DFT results

At the PBEsol level, Ni2ReSn (#225) shows a magnetic moment of 0.31 μB/atom.